## Ru2NiCu (P4/mmm), neutral copper-on-ruthenium antisite, 36-atom cell
r2SCAN results
mean density of states in a window of roughly ±0.4 eV centred on EF: 1.144 states/eV per atom